DFT results

MACE-MPA-0 (machine-learned potential) run on Ba2ZrRuO6 (P4/mmm) finished: shear modulus (VRH average) = 73.72 GPa, aggregate Young's modulus Y (VRH) = 191.1 GPa, C11 = 254.4 GPa, C12 = 113.8 GPa, C13 = 104.1 GPa, C33 = 253.7 GPa
PET-OMAD-S (machine-learned potential) run on W2S5O (I4/mmm) finished: shear modulus (VRH average) = 41.79 GPa, aggregate Young's modulus Y (VRH) = 112.0 GPa, Γ-point frequency of the computational cell's topmost phonon branch = 701.4 cm^-1, Poisson's ratio (Voigt–Reuss–Hill average) = 0.340
PET-OMat-S (machine-learned potential) run on MgZn3Ge2Si2N8 (P1) finished: shear modulus (VRH average) = 101.7 GPa, aggregate Young's modulus Y (VRH) = 254.7 GPa, Γ-point frequency of the computational cell's topmost phonon branch = 872.8 cm^-1, energy of mixing ΔE_mix (reference states: Zn2GeSiN4 and Mg2GeSiN4, both in space group P21) = -2.212 meV per atom, Poisson's ratio (Voigt–Reuss–Hill average) = 0.252, polycrystalline longitudinal sound velocity = 7.880 km s⁻¹
DFT (PBE) run on Cd3SSeTe (P3m1) (remark: doubtful) finished: shear modulus (VRH average) = 11.19 GPa, aggregate Young's modulus Y (VRH) = 30.87 GPa, C11 = 57.16 GPa, C12 = 39.99 GPa, C13 = 30.66 GPa, C33 = 68.48 GPa
PET-OMat-S+D3(BJ) (machine-learned potential) run on InGaAlAs3 (Pm) finished: shear modulus (VRH average) = 32.37 GPa, aggregate Young's modulus Y (VRH) = 83.01 GPa, Poisson's ratio (Voigt–Reuss–Hill average) = 0.282, empirical Vickers hardness estimate = 4.888 GPa, polycrystalline longitudinal sound velocity = 4.665 km s⁻¹, transverse sound velocity vt of the polycrystalline aggregate = 2.570 km s⁻¹
r2SCAN meta-GGA run on InAlPAs (Pmm2) finished: shear modulus (VRH average) = 38.91 GPa, aggregate Young's modulus Y (VRH) = 99.07 GPa, Poisson's ratio (Voigt–Reuss–Hill average) = 0.273, polycrystalline longitudinal sound velocity = 5.412 km s⁻¹, transverse sound velocity vt of the polycrystalline aggregate = 3.023 km s⁻¹, Debye temperature (elastic) = 346.6 K
EAM (force field) run on Fe2CoPt3Ni2 (Fmm2) finished: shear modulus (VRH average) = 48.27 GPa, aggregate Young's modulus Y (VRH) = 134.7 GPa, Γ-point frequency of the computational cell's topmost phonon branch = 284.5 cm^-1, energy of mixing ΔE_mix (reference states: FePt2Ni and FeCo2Ni, both in space group Pmm2) = -38.27 meV per atom
PET-MAD-S 1.6+D3(BJ) (machine-learned potential) run on ordered In0.875Ga0.125Se (Pm) finished: shear modulus (VRH average) = 15.40 GPa, aggregate Young's modulus Y (VRH) = 39.31 GPa, Poisson's ratio (Voigt–Reuss–Hill average) = 0.276
DFT (PBEsol) run on ordered Si0.5Ge0.5O2 (C222_1) finished: shear modulus (VRH average) = 30.14 GPa, aggregate Young's modulus Y (VRH) = 57.33 GPa, energy of mixing ΔE_mix (reference states: SiO2 and GeO2, both in space group P41212) = 13.33 meV per atom
MACE-MPA-0 (machine-learned potential) run on AgCuAl (I4mm) finished: shear modulus (VRH average) = 22.49 GPa, aggregate Young's modulus Y (VRH) = 62.71 GPa, C11 = 99.11 GPa, C12 = 96.22 GPa, C13 = 94.20 GPa, C33 = 128.7 GPa
MACE-MPA-0 (machine-learned potential) run on Sc8AlInN10 (P4/m) finished: shear modulus (VRH average) = 145.7 GPa, aggregate Young's modulus Y (VRH) = 351.7 GPa, Γ-point frequency of the computational cell's topmost phonon branch = 603.2 cm^-1, energy of mixing ΔE_mix (reference states: Sc4InN5 and Sc4AlN5, both in space group I4/m) = 7.488 meV per atom, Poisson's ratio (Voigt–Reuss–Hill average) = 0.207, polycrystalline longitudinal sound velocity = 9.148 km s⁻¹
SevenNet-l3i5 (machine-learned potential) run on ordered Sn0.5Si0.5O2 (C222_1) finished: shear modulus (VRH average) = 15.95 GPa, aggregate Young's modulus Y (VRH) = 29.36 GPa
DFT (PBE) run on ordered Sc0.5In0.5N (C2/m) finished: shear modulus (VRH average) = 107.5 GPa, aggregate Young's modulus Y (VRH) = 269.4 GPa
PET-OMat-S+D3(BJ) (machine-learned potential) run on Cs3RbWSeO6 (P3) finished: shear modulus (VRH average) = 6.44 GPa, aggregate Young's modulus Y (VRH) = 17.55 GPa, C11 = 37.33 GPa, C12 = 17.87 GPa, C13 = 12.91 GPa, C33 = 30.86 GPa
DFT (PBEsol) run on ScAl3O6 (R3) finished: shear modulus (VRH average) = 119.7 GPa, aggregate Young's modulus Y (VRH) = 303.6 GPa, C11 = 410.1 GPa, C12 = 171.3 GPa, C13 = 115.1 GPa, C33 = 356.6 GPa
MACE-MPA-0 (machine-learned potential) run on CdPdO2 (Pmna) finished: shear modulus (VRH average) = 30.44 GPa, aggregate Young's modulus Y (VRH) = 84.32 GPa, Poisson's ratio (Voigt–Reuss–Hill average) = 0.385, polycrystalline longitudinal sound velocity = 4.770 km s⁻¹, transverse sound velocity vt of the polycrystalline aggregate = 2.062 km s⁻¹, Debye temperature (elastic) = 284.1 K
PET-OMat-S (machine-learned potential) run on Te2MoO9 (P-3m1) finished: shear modulus (VRH average) = 146.2 GPa, aggregate Young's modulus Y (VRH) = 342.6 GPa, C11 = 398.6 GPa, C12 = 52.11 GPa, C13 = 103.4 GPa, C33 = 262.7 GPa
DFT (PBE) run on CsRbNi2Cl6 (P-6m2) finished: shear modulus (VRH average) = 5.83 GPa, aggregate Young's modulus Y (VRH) = 15.51 GPa, Γ-point frequency of the computational cell's topmost phonon branch = 264.3 cm^-1, maximum local spin moment = 1.483 Bohr magnetons, energy of mixing ΔE_mix (reference states: RbNiCl3 and CsNiCl3, both in space group P63/mmc) = 1.900 meV per atom, Poisson's ratio (Voigt–Reuss–Hill average) = 0.331
r2SCAN meta-GGA run on Ca6Ge2SO (C2/m) finished: shear modulus (VRH average) = 24.76 GPa, aggregate Young's modulus Y (VRH) = 63.84 GPa, Poisson's ratio (Voigt–Reuss–Hill average) = 0.289, polycrystalline longitudinal sound velocity = 5.313 km s⁻¹, transverse sound velocity vt of the polycrystalline aggregate = 2.895 km s⁻¹, Debye temperature (elastic) = 331.6 K
MACE-MPA-0 (machine-learned potential) run on CaPbHfTiO6 (Pm) finished: shear modulus (VRH average) = 46.90 GPa, aggregate Young's modulus Y (VRH) = 124.4 GPa, Γ-point frequency of the computational cell's topmost phonon branch = 798.5 cm^-1, Poisson's ratio (Voigt–Reuss–Hill average) = 0.327, polycrystalline longitudinal sound velocity = 5.089 km s⁻¹, transverse sound velocity vt of the polycrystalline aggregate = 2.582 km s⁻¹
SevenNet-0 (machine-learned potential) run on CoCu2S4 (Imma) finished: shear modulus (VRH average) = 24.59 GPa, aggregate Young's modulus Y (VRH) = 68.17 GPa, Γ-point frequency of the computational cell's topmost phonon branch = 376.2 cm^-1, energy of mixing ΔE_mix (reference states: Co3S4 and Cu3S4, both in space group Fd-3m) = -28.13 meV per atom, Poisson's ratio (Voigt–Reuss–Hill average) = 0.386, polycrystalline longitudinal sound velocity = 5.342 km s⁻¹
MACE-MPA-0 (machine-learned potential) run on Hf2Ti3CN4 (R-3m) finished: shear modulus (VRH average) = 169.5 GPa, aggregate Young's modulus Y (VRH) = 421.7 GPa, C11 = 498.8 GPa, C12 = 168.2 GPa, C13 = 161.8 GPa, C33 = 487.9 GPa
MACE-MPA-0 (machine-learned potential) run on NiPdGe2 (Pmn2_1) finished: shear modulus (VRH average) = 44.24 GPa, aggregate Young's modulus Y (VRH) = 118.1 GPa, Poisson's ratio (Voigt–Reuss–Hill average) = 0.335, polycrystalline longitudinal sound velocity = 4.579 km s⁻¹, transverse sound velocity vt of the polycrystalline aggregate = 2.281 km s⁻¹, Debye temperature (elastic) = 307.9 K
SevenNet-l3i5 (machine-learned potential) run on TaWGeSi3 (Amm2) finished: shear modulus (VRH average) = 92.29 GPa, aggregate Young's modulus Y (VRH) = 240.3 GPa